Relaxed structures from a DFT study of a Si vacancy near the interface of pseudomorphic Ge on Si(001)

They can include metastable forms and reference structures, such as a clean host or a free molecule. Learned potentials proposed many of the starting structures, and made any amorphous part.

A periodic cell (Ge120Si119, charge +2), relaxed in r2SCAN:
239
Lattice="12.174 0 0 0 12.174 0 0 0 33.8162" pbc="T T T"
Ge 7.912 0.616 0.701
Ge 11.562 1.832 0.701
Ge 3.039 3.049 0.7
Ge 6.69 4.266 0.701
Ge 10.342 5.484 0.702
Ge 1.819 6.701 0.702
Ge 5.473 7.92 0.702
Ge 9.127 9.137 0.703
Ge 0.606 10.355 0.702
Ge 4.259 11.573 0.701
Ge 12.172 0.008 2.169
Ge 3.649 1.226 2.169
Ge 7.301 2.442 2.168
Ge 10.951 3.659 2.168
Ge 2.429 4.876 2.168
Ge 6.081 6.094 2.167
Ge 9.734 7.311 2.168
Ge 1.212 8.53 2.169
Ge 4.866 9.748 2.169
Ge 8.519 10.966 2.169
Ge 1.826 0.616 3.622
Ge 5.478 1.832 3.621
Ge 9.128 3.048 3.622
Ge 0.604 4.266 3.621
Ge 4.256 5.482 3.619
Ge 7.908 6.7 3.619
Ge 11.561 7.918 3.621
Ge 3.04 9.137 3.62
Ge 6.694 10.355 3.62
Ge 10.348 11.572 3.622
Ge 6.086 0.007 5.091
Ge 9.74 1.224 5.091
Ge 1.215 2.443 5.091
Ge 4.867 3.66 5.09
Ge 8.516 4.876 5.089
Ge 12.169 6.094 5.089
Ge 3.647 7.311 5.087
Ge 7.301 8.529 5.087
Ge 10.954 9.746 5.09
Ge 2.435 10.965 5.091
Ge 7.915 0.613 6.544
Ge 11.566 1.831 6.547
Ge 3.043 3.049 6.544
Ge 6.692 4.266 6.546
Ge 10.342 5.482 6.543
Ge 1.823 6.699 6.543
Ge 5.475 7.918 6.538
Ge 9.127 9.136 6.541
Ge 0.61 10.354 6.542
Ge 4.263 11.57 6.546
Ge 0.002 0.005 8.017
Ge 3.653 1.225 8.014
Ge 7.306 2.441 8.013
Ge 10.954 3.66 8.015
Ge 2.434 4.877 8.016
Ge 6.08 6.097 8.014
Ge 9.731 7.31 8.013
Ge 1.218 8.528 8.013
Ge 4.871 9.741 8.015
Ge 8.52 10.961 8.016
Ge 1.831 0.61 9.471
Ge 5.481 1.831 9.47
Ge 9.129 3.052 9.472
Ge 0.61 4.264 9.47
Ge 4.259 5.487 9.475
Ge 7.903 6.709 9.471
Ge 11.562 7.917 9.459
Ge 3.049 9.125 9.469
Ge 6.697 10.348 9.472
Ge 10.348 11.571 9.468
Ge 6.08 0.004 10.937
Ge 9.745 1.227 10.938
Ge 1.216 2.437 10.938
Ge 4.88 3.659 10.937
Ge 8.509 4.883 10.934
Ge 12.171 6.098 10.933
Ge 10.954 9.739 10.933
Ge 2.446 10.954 10.935
Ge 3.648 7.305 10.956
Ge 7.301 8.532 10.957
Ge 7.911 0.615 12.389
Ge 11.568 1.831 12.403
Ge 3.05 3.047 12.39
Ge 6.701 4.266 12.411
Ge 10.337 5.51 12.377
Ge 1.816 6.691 12.404
Ge 5.476 7.917 12.416
Ge 9.138 9.144 12.405
Ge 0.618 10.325 12.375
Ge 4.258 11.568 12.407
Ge 10.933 3.686 13.831
Ge 0.025 12.15 13.831
Ge 3.652 1.234 13.865
Ge 7.309 2.427 13.867
Ge 2.421 4.853 13.865
Ge 6.08 6.082 13.881
Ge 9.734 7.317 13.875
Ge 1.216 8.519 13.874
Ge 4.872 9.754 13.881
Ge 8.535 10.985 13.866
Ge 1.795 0.66 15.324
Ge 5.48 1.831 15.331
Ge 9.166 3.002 15.327
Ge 0.584 4.225 15.319
Ge 4.234 5.477 15.328
Ge 7.92 6.678 15.335
Ge 11.564 7.919 15.339
Ge 3.035 9.158 15.334
Ge 6.721 10.359 15.326
Ge 10.373 11.613 15.319
Ge 6.214 0.046 16.787
Ge 10.143 1.345 16.834
Ge 0.816 2.318 16.83
Ge 4.742 3.617 16.786
Ge 8.498 4.816 16.782
Ge 12.14 6.053 16.783
Ge 3.63 7.317 16.784
Ge 7.321 8.52 16.784
Ge 10.986 9.784 16.784
Ge 2.455 11.02 16.782
Si 8.133 0.659 18.153
Si 2.823 3.004 18.152
Si 6.635 4.222 18.172
Si 10.381 5.272 18.205
Si 1.778 6.752 18.177
Si 5.477 7.919 18.175
Si 9.176 9.086 18.177
Si 0.574 10.566 18.206
Si 4.32 11.615 18.172
Si 12.074 0.325 19.54
Si 3.62 1.247 19.52
Si 7.334 2.416 19.52
Si 11.051 3.345 19.544
Si 2.382 4.888 19.516
Si 6.074 6.075 19.517
Si 9.771 7.203 19.509
Si 1.181 8.636 19.509
Si 4.879 9.763 19.516
Si 8.572 10.95 19.517
Si 1.803 0.643 20.896
Si 5.477 1.832 20.864
Si 9.151 3.021 20.897
Si 0.593 4.236 20.896
Si 4.239 5.474 20.866
Si 7.918 6.679 20.868
Si 11.564 7.92 20.868
Si 3.036 9.16 20.869
Si 6.715 10.365 20.866
Si 10.363 11.602 20.895
Si 6.078 0.006 22.232
Si 4.873 3.658 22.232
Si 8.534 4.87 22.241
Si 12.165 6.092 22.235
Si 3.64 7.314 22.218
Si 7.313 8.525 22.218
Si 10.961 9.748 22.235
Si 2.417 10.97 22.24
Si 9.71 1.211 22.285
Si 1.241 2.453 22.285
Si 7.885 0.611 23.625
Si 11.563 1.833 23.611
Si 3.067 3.056 23.625
Si 6.7 4.266 23.594
Si 10.348 5.49 23.604
Si 1.825 6.698 23.591
Si 5.477 7.92 23.575
Si 9.127 9.143 23.591
Si 0.604 10.35 23.604
Si 4.252 11.576 23.594
Si 6.085 6.1 24.948
Si 4.864 9.742 24.947
Si 12.169 0.004 24.966
Si 3.658 1.221 24.972
Si 7.291 2.446 24.971
Si 10.955 3.663 24.966
Si 2.44 4.885 24.967
Si 9.735 7.319 24.958
Si 1.214 8.522 24.958
Si 8.509 10.956 24.967
Si 1.824 0.614 26.323
Si 5.475 1.834 26.335
Si 9.126 3.054 26.322
Si 0.61 4.271 26.322
Si 4.266 5.493 26.322
Si 7.908 6.707 26.315
Si 11.562 7.92 26.32
Si 3.043 9.134 26.315
Si 6.684 10.348 26.322
Si 10.34 11.57 26.321
Si 6.084 0.003 27.685
Si 9.733 1.225 27.68
Si 1.215 2.443 27.681
Si 4.864 3.664 27.685
Si 8.515 4.881 27.679
Si 12.17 6.096 27.682
Si 3.651 7.315 27.683
Si 7.296 8.527 27.683
Si 10.951 9.746 27.681
Si 2.432 10.961 27.679
Si 7.91 0.614 29.043
Si 11.561 1.834 29.038
Si 3.038 3.054 29.043
Si 6.691 4.271 29.042
Si 10.342 5.487 29.04
Si 1.823 6.705 29.041
Si 5.474 7.921 29.046
Si 9.125 9.137 29.04
Si 0.606 10.354 29.039
Si 4.257 11.571 29.042
Si 12.17 0.008 30.398
Si 3.647 1.226 30.399
Si 7.3 2.443 30.399
Si 10.95 3.66 30.398
Si 2.428 4.879 30.402
Si 6.081 6.095 30.405
Si 9.733 7.312 30.402
Si 1.212 8.53 30.402
Si 4.865 9.748 30.404
Si 8.519 10.964 30.402
Si 1.823 0.616 31.76
Si 5.474 1.833 31.76
Si 9.126 3.05 31.76
Si 0.602 4.269 31.76
Si 4.255 5.485 31.762
Si 7.908 6.703 31.763
Si 11.56 7.921 31.762
Si 3.039 9.138 31.763
Si 6.693 10.355 31.763
Si 10.346 11.572 31.761
Si 6.083 0.009 33.117
Si 9.736 1.225 33.115
Si 1.212 2.443 33.115
Si 4.864 3.659 33.116
Si 8.516 4.876 33.117
Si 12.167 6.094 33.117
Si 3.646 7.312 33.118
Si 7.3 8.53 33.119
Si 10.952 9.748 33.118
Si 2.43 10.966 33.117

A periodic cell (Ge120Si119, charge +2), relaxed in r2SCAN:
239
Lattice="12.174 0 0 0 12.174 0 0 0 33.8162" pbc="T T T"
Ge 7.91 0.602 0.7
Ge 11.562 1.82 0.701
Ge 3.039 3.037 0.701
Ge 6.693 4.256 0.701
Ge 10.348 5.474 0.702
Ge 1.827 6.691 0.702
Ge 5.48 7.909 0.701
Ge 9.133 9.126 0.701
Ge 0.609 10.342 0.701
Ge 4.259 11.559 0.7
Ge 3.649 1.212 2.167
Ge 7.302 2.43 2.167
Ge 10.955 3.647 2.168
Ge 2.433 4.866 2.168
Ge 6.087 6.084 2.168
Ge 9.741 7.302 2.169
Ge 1.219 8.519 2.169
Ge 4.87 9.737 2.169
Ge 8.522 10.952 2.168
Ge 12.172 12.169 2.168
Ge 1.824 0.601 3.621
Ge 5.476 1.818 3.619
Ge 9.128 3.036 3.619
Ge 0.607 4.254 3.62
Ge 4.261 5.473 3.619
Ge 7.915 6.691 3.619
Ge 11.57 7.907 3.621
Ge 3.048 9.125 3.622
Ge 6.699 10.342 3.621
Ge 10.349 11.558 3.622
Ge 9.737 1.212 5.089
Ge 1.216 2.43 5.089
Ge 4.867 3.647 5.087
Ge 8.522 4.865 5.087
Ge 0.002 6.082 5.09
Ge 3.656 7.301 5.091
Ge 7.308 8.517 5.091
Ge 10.961 9.734 5.091
Ge 2.436 10.953 5.09
Ge 6.088 12.17 5.089
Ge 7.914 0.602 6.546
Ge 11.563 1.817 6.542
Ge 3.044 3.034 6.542
Ge 6.696 4.253 6.537
Ge 10.349 5.472 6.541
Ge 1.832 6.689 6.541
Ge 5.485 7.905 6.545
Ge 9.136 9.122 6.543
Ge 0.614 10.341 6.547
Ge 4.265 11.559 6.544
Ge 3.655 1.213 8.016
Ge 7.301 2.433 8.014
Ge 10.952 3.645 8.013
Ge 2.439 4.864 8.014
Ge 6.092 6.076 8.015
Ge 9.742 7.297 8.017
Ge 1.224 8.514 8.017
Ge 4.874 9.734 8.014
Ge 8.527 10.95 8.013
Ge 0.002 12.17 8.015
Ge 1.831 0.599 9.47
Ge 5.48 1.822 9.474
Ge 9.124 3.045 9.47
Ge 0.609 4.252 9.459
Ge 4.27 5.461 9.468
Ge 7.918 6.683 9.471
Ge 11.569 7.907 9.468
Ge 3.053 9.119 9.471
Ge 6.702 10.34 9.469
Ge 10.35 11.561 9.472
Ge 9.73 1.218 10.934
Ge 1.218 2.433 10.933
Ge 0.002 6.074 10.934
Ge 3.667 7.289 10.935
Ge 7.301 8.513 10.937
Ge 10.966 9.736 10.938
Ge 2.437 10.946 10.938
Ge 6.101 12.168 10.937
Ge 4.869 3.64 10.956
Ge 8.522 4.867 10.956
Ge 7.923 0.601 12.41
Ge 11.558 1.845 12.377
Ge 3.037 3.026 12.403
Ge 6.698 4.253 12.415
Ge 10.358 5.479 12.403
Ge 1.84 6.66 12.375
Ge 5.479 7.904 12.406
Ge 9.132 9.124 12.387
Ge 0.615 10.34 12.403
Ge 4.271 11.557 12.389
Ge 12.154 0.021 13.831
Ge 1.246 8.486 13.832
Ge 3.641 1.187 13.864
Ge 7.301 2.417 13.88
Ge 10.955 3.652 13.874
Ge 2.437 4.854 13.873
Ge 6.093 6.089 13.88
Ge 9.755 7.32 13.865
Ge 4.873 9.744 13.864
Ge 8.53 10.936 13.866
Ge 1.806 0.561 15.319
Ge 5.456 1.812 15.326
Ge 9.14 3.014 15.333
Ge 0.61 4.254 15.337
Ge 4.256 5.493 15.332
Ge 7.941 6.696 15.325
Ge 11.593 7.949 15.318
Ge 3.016 9.17 15.323
Ge 6.701 10.341 15.33
Ge 10.386 11.511 15.326
Ge 9.719 1.153 16.78
Ge 1.186 2.389 16.782
Ge 4.851 3.652 16.782
Ge 8.541 4.856 16.782
Ge 0.032 6.12 16.782
Ge 3.676 7.355 16.78
Ge 7.435 8.556 16.786
Ge 11.368 9.856 16.834
Ge 2.035 10.826 16.831
Ge 5.963 12.126 16.786
Si 7.856 0.56 18.172
Si 11.601 1.612 18.205
Si 2.999 3.088 18.175
Si 6.697 4.255 18.174
Si 10.395 5.422 18.175
Si 1.794 6.899 18.203
Si 5.541 7.951 18.171
Si 9.354 9.17 18.153
Si 4.043 11.516 18.153
Si 3.602 1.226 19.517
Si 7.295 2.412 19.517
Si 10.991 3.541 19.511
Si 2.401 4.971 19.51
Si 6.097 6.098 19.516
Si 9.79 7.286 19.517
Si 1.122 8.826 19.542
Si 4.84 9.757 19.519
Si 8.553 10.927 19.52
Si 0.095 11.86 19.544
Si 1.813 0.575 20.896
Si 5.461 1.811 20.867
Si 9.137 3.018 20.87
Si 0.609 4.257 20.87
Si 4.256 5.495 20.87
Si 7.932 6.702 20.866
Si 11.58 7.938 20.896
Si 3.023 9.153 20.897
Si 6.696 10.343 20.863
Si 10.37 11.535 20.897
Si 9.753 1.208 22.241
Si 1.21 2.429 22.236
Si 4.86 3.65 22.219
Si 8.531 4.864 22.219
Si 0.006 6.085 22.237
Si 3.637 7.306 22.241
Si 7.297 8.518 22.232
Si 6.093 12.169 22.232
Si 10.929 9.723 22.284
Si 2.46 10.964 22.284
Si 7.919 0.602 23.594
Si 11.567 1.828 23.605
Si 3.046 3.034 23.592
Si 6.696 4.258 23.576
Si 10.346 5.48 23.592
Si 1.824 6.687 23.605
Si 5.472 7.913 23.594
Si 9.104 9.122 23.624
Si 0.608 10.344 23.61
Si 4.287 11.566 23.625
Si 7.304 2.437 24.948
Si 6.084 6.079 24.948
Si 0 -0.001 24.966
Si 3.66 1.221 24.967
Si 10.954 3.657 24.959
Si 2.433 4.859 24.959
Si 9.727 7.294 24.967
Si 1.214 8.516 24.966
Si 4.877 9.732 24.972
Si 8.51 10.957 24.971
Si 1.829 0.607 26.322
Si 5.485 1.83 26.322
Si 9.126 3.045 26.316
Si 0.607 4.257 26.321
Si 4.262 5.47 26.316
Si 7.904 6.686 26.323
Si 11.559 7.908 26.321
Si 3.043 9.124 26.323
Si 6.694 10.345 26.336
Si 10.345 11.565 26.322
Si 6.082 0.001 27.685
Si 9.734 1.219 27.679
Si 1.215 2.432 27.682
Si 4.87 3.652 27.684
Si 8.515 4.864 27.684
Si 12.171 6.084 27.681
Si 3.652 7.298 27.679
Si 7.303 8.515 27.686
Si 10.952 9.737 27.68
Si 2.434 10.953 27.68
Si 7.911 0.608 29.042
Si 11.562 1.824 29.039
Si 3.042 3.041 29.041
Si 6.694 4.258 29.047
Si 10.345 5.474 29.041
Si 1.826 6.691 29.039
Si 5.476 7.907 29.042
Si 9.13 9.125 29.043
Si 0.607 10.345 29.038
Si 4.257 11.564 29.043
Si 3.647 1.216 30.402
Si 7.3 2.432 30.405
Si 10.953 3.649 30.401
Si 2.432 4.867 30.402
Si 6.085 6.085 30.405
Si 9.739 7.301 30.402
Si 1.216 8.519 30.398
Si 4.867 9.737 30.399
Si 8.519 10.954 30.399
Si 12.17 12.171 30.398
Si 1.821 0.605 31.76
Si 5.474 1.821 31.762
Si 9.128 3.04 31.763
Si 0.606 4.257 31.761
Si 4.259 5.474 31.763
Si 7.913 6.692 31.763
Si 11.567 7.909 31.761
Si 3.042 9.127 31.76
Si 6.694 10.344 31.759
Si 10.346 11.561 31.759
Si 9.736 1.213 33.116
Si 1.213 2.431 33.117
Si 4.866 3.648 33.118
Si 8.52 4.867 33.119
Si -0.001 6.084 33.118
Si 3.651 7.303 33.117
Si 7.304 8.521 33.117
Si 10.956 9.736 33.115
Si 2.432 10.954 33.115
Si 6.084 12.17 33.116

A periodic cell (Ge120Si119), relaxed in HSE06:
239
Lattice="12.174 0 0 0 12.174 0 0 0 33.8162" pbc="T T T"
Ge 7.909 0.608 0.691
Ge 11.563 1.827 0.693
Ge 3.044 3.044 0.693
Ge 6.693 4.261 0.693
Ge 10.345 5.479 0.693
Ge 1.826 6.696 0.693
Ge 5.477 7.914 0.693
Ge 9.127 9.13 0.693
Ge 0.608 10.348 0.693
Ge 4.261 11.567 0.691
Ge 12.172 0 2.165
Ge 3.652 1.218 2.164
Ge 7.3 2.433 2.164
Ge 10.953 3.652 2.164
Ge 2.434 4.87 2.164
Ge 6.085 6.087 2.163
Ge 9.736 7.304 2.164
Ge 1.217 8.522 2.164
Ge 4.87 9.742 2.164
Ge 8.519 10.957 2.164
Ge 1.825 0.609 3.629
Ge 5.476 1.824 3.634
Ge 9.126 3.044 3.629
Ge 0.607 4.261 3.627
Ge 4.261 5.478 3.63
Ge 7.91 6.696 3.63
Ge 11.563 7.914 3.628
Ge 3.044 9.131 3.629
Ge 6.695 10.35 3.634
Ge 10.345 11.566 3.629
Ge 6.085 0 5.107
Ge 9.736 1.219 5.098
Ge 1.217 2.436 5.097
Ge 4.869 3.653 5.1
Ge 8.517 4.87 5.098
Ge 12.172 6.087 5.094
Ge 3.653 7.304 5.098
Ge 7.302 8.522 5.1
Ge 10.953 9.739 5.097
Ge 2.435 10.956 5.098
Ge 7.912 0.616 6.572
Ge 11.563 1.828 6.561
Ge 3.043 3.042 6.566
Ge 6.693 4.262 6.57
Ge 10.345 5.482 6.561
Ge 1.826 6.693 6.561
Ge 5.478 7.912 6.57
Ge 9.128 9.133 6.566
Ge 0.607 10.347 6.561
Ge 4.258 11.558 6.572
Ge 12.172 0 8.026
Ge 3.654 1.216 8.034
Ge 7.307 2.445 8.046
Ge 10.955 3.656 8.028
Ge 2.433 4.869 8.033
Ge 6.085 6.087 8.042
Ge 9.738 7.306 8.033
Ge 1.215 8.518 8.027
Ge 4.863 9.73 8.046
Ge 8.517 10.959 8.034
Ge 1.823 0.607 9.494
Ge 5.479 1.824 9.506
Ge 9.139 3.06 9.511
Ge 0.603 4.261 9.497
Ge 4.255 5.477 9.506
Ge 7.916 6.697 9.506
Ge 11.567 7.913 9.497
Ge 3.032 9.114 9.511
Ge 6.692 10.35 9.506
Ge 10.347 11.568 9.494
Ge 6.085 0 10.98
Ge 9.742 1.221 10.962
Ge 1.209 2.433 10.96
Ge 4.867 3.651 10.971
Ge 8.543 4.89 10.991
Ge 12.172 6.087 10.97
Ge 3.628 7.284 10.991
Ge 7.303 8.523 10.971
Ge 10.962 9.742 10.959
Ge 2.429 10.954 10.962
Ge 7.927 0.604 12.435
Ge 11.563 1.822 12.433
Ge 3.027 3.045 12.428
Ge 6.704 4.259 12.426
Ge 5.466 7.915 12.425
Ge 9.144 9.129 12.429
Ge 0.607 10.352 12.433
Ge 4.244 11.57 12.435
Ge 10.37 5.512 12.477
Ge 1.8 6.661 12.476
Ge 12.172 0 13.91
Ge 3.613 1.223 13.899
Ge 7.307 2.43 13.891
Ge 10.958 3.645 13.908
Ge 6.085 6.087 13.879
Ge 1.213 8.528 13.908
Ge 4.864 9.744 13.891
Ge 8.558 10.951 13.899
Ge 2.39 4.812 13.956
Ge 9.78 7.361 13.955
Ge 5.457 1.833 15.319
Ge 4.256 5.468 15.338
Ge 7.914 6.705 15.339
Ge 6.714 10.341 15.32
Ge 1.801 0.609 15.401
Ge 9.13 3.046 15.364
Ge 3.041 9.127 15.362
Ge 10.37 11.564 15.401
Ge 0.562 4.159 15.463
Ge 11.609 8.013 15.462
Ge 6.085 0 16.744
Ge 4.825 3.635 16.801
Ge 8.496 4.874 16.803
Ge 12.172 6.087 16.825
Ge 3.674 7.3 16.803
Ge 7.345 8.539 16.801
Ge 9.732 1.22 16.852
Ge 2.439 10.951 16.851
Ge 1.069 2.27 17.026
Ge 11.102 9.902 17.025
Si 7.861 0.615 18.165
Si 3 3.009 18.219
Si 6.662 4.255 18.196
Si 10.332 5.464 18.2
Si 1.839 6.709 18.2
Si 5.509 7.92 18.196
Si 9.17 9.164 18.219
Si 4.309 11.559 18.165
Si 11.383 1.53 18.563
Si 0.787 10.64 18.558
Si 3.644 1.168 19.527
Si 7.269 2.43 19.54
Si 6.085 6.087 19.547
Si 4.901 9.744 19.54
Si 8.524 11.006 19.526
Si 10.9 3.618 19.561
Si 2.417 4.864 19.551
Si 9.753 7.309 19.551
Si 1.271 8.555 19.56
Si 1.715 0.32 20.586
Si 10.451 11.858 20.586
Si 5.453 1.806 20.9
Si 9.066 3.093 20.921
Si 0.578 4.228 20.879
Si 4.258 5.458 20.895
Si 7.912 6.717 20.894
Si 11.593 7.947 20.878
Si 3.103 9.082 20.921
Si 6.717 10.369 20.9
Si 1.16 2.258 22.056
Si 11.011 9.918 22.054
Si 9.72 1.244 22.2
Si 4.849 3.628 22.243
Si 12.172 6.088 22.233
Si 7.322 8.547 22.243
Si 2.449 10.933 22.198
Si 6.085 0.001 22.252
Si 8.485 4.907 22.269
Si 3.685 7.269 22.269
Si 11.561 1.813 23.544
Si 2.978 2.955 23.497
Si 9.194 9.221 23.495
Si 0.61 10.363 23.544
Si 7.917 0.609 23.583
Si 6.667 4.263 23.61
Si 10.345 5.494 23.592
Si 1.825 6.682 23.592
Si 5.503 7.913 23.61
Si 4.253 11.567 23.582
Si 12.172 0.001 24.924
Si 3.637 1.21 24.933
Si 7.308 2.436 24.944
Si 10.966 3.648 24.921
Si 2.41 4.811 24.895
Si 9.761 7.365 24.894
Si 1.204 8.528 24.92
Si 4.862 9.74 24.943
Si 8.533 10.965 24.933
Si 6.085 6.088 24.967
Si 1.816 0.605 26.297
Si 5.472 1.825 26.29
Si 9.142 3.044 26.291
Si 0.604 4.252 26.295
Si 4.236 5.451 26.277
Si 7.935 6.724 26.276
Si 11.566 7.924 26.295
Si 3.028 9.132 26.29
Si 6.699 10.351 26.29
Si 10.354 11.57 26.297
Si 8.539 4.885 27.638
Si 12.172 6.088 27.649
Si 3.631 7.29 27.637
Si 6.085 0.001 27.651
Si 9.742 1.22 27.659
Si 1.214 2.431 27.661
Si 4.867 3.649 27.654
Si 7.303 8.526 27.654
Si 10.956 9.744 27.661
Si 2.428 10.955 27.659
Si 7.911 0.612 29.014
Si 11.565 1.826 29.024
Si 3.043 3.041 29.019
Si 6.704 4.271 28.999
Si 10.352 5.481 29.017
Si 1.819 6.695 29.017
Si 5.467 7.905 28.999
Si 9.128 9.134 29.018
Si 0.606 10.349 29.024
Si 4.259 11.563 29.014
Si 12.172 0 30.385
Si 3.652 1.215 30.379
Si 7.306 2.443 30.37
Si 10.957 3.655 30.381
Si 2.432 4.869 30.378
Si 6.085 6.088 30.37
Si 9.738 7.306 30.378
Si 1.214 8.52 30.382
Si 4.865 9.732 30.369
Si 8.519 10.96 30.379
Si 1.826 0.609 31.744
Si 5.48 1.83 31.735
Si 9.128 3.046 31.74
Si 0.608 4.262 31.744
Si 4.261 5.478 31.737
Si 7.909 6.697 31.737
Si 11.562 7.913 31.744
Si 3.042 9.129 31.74
Si 6.691 10.345 31.735
Si 10.344 11.566 31.744
Si 6.085 0 33.093
Si 9.736 1.219 33.1
Si 1.217 2.435 33.101
Si 4.868 3.653 33.097
Si 8.518 4.871 33.098
Si 12.172 6.088 33.101
Si 3.652 7.304 33.098
Si 7.302 8.522 33.097
Si 10.954 9.74 33.102
Si 2.434 10.956 33.1
